Crystal	Space group	System	Method	Remark	Result
hafnon (hafnium(IV) silicate)	-	H–N defect pair (H_i–N_O), q = -1, S = 1/2, approximately C1 symmetry	r2SCAN on HSE06 geometries	this charge is never the stable one	total net spin on hydrogen atoms 0.01 electrons; total net spin on hafnium atoms 0.72 electrons; total net spin on nitrogen atoms 0.00 electrons; total net spin on oxygen atoms 0.23 electrons; total net spin on silicon atoms 0.04 electrons
β-trisilicon tetranitride	-	O–H defect pair (O_i–H_i), q = 0, S = 1/2, approximately C1 symmetry	PBEsol on HSE06 geometries	this charge is never the stable one	total net spin on hydrogen atoms 0.02 electrons; total net spin on nitrogen atoms 0.46 electrons; total net spin on oxygen atoms 0.51 electrons; total net spin on silicon atoms 0.01 electrons
sinoite (disilicon dinitride oxide)	-	H in an interstitial position, q = 0, S = 1/2, approximate Cs symmetry	HSE06	this charge is never the stable one	total net spin on hydrogen atoms 0.86 electrons; total net spin on nitrogen atoms 0.09 electrons; total net spin on oxygen atoms 0.06 electrons; total net spin on silicon atoms 0.00 electrons
α-quartz silicon(IV) oxide	P3_221	H–vacancy defect pair (H_i–V_Si), q = -2, S = 1/2, approximately C1 symmetry	r2SCAN on HSE06 geometries	-	total net spin on hydrogen atoms 0.00 electrons; total net spin on oxygen atoms 1.00 electrons; total net spin on silicon atoms -0.01 electrons
monoclinic hafnium(IV) oxide	-	H–vacancy defect pair (H_i–V_O), charge state -2, total spin 1/2, O site with CN = 4 (avg. O–Hf 2.20 Å), point group ≈ C1	HSE06	-	total net spin on hydrogen atoms 0.01 electrons; total net spin on hafnium atoms 0.69 electrons; total net spin on oxygen atoms 0.29 electrons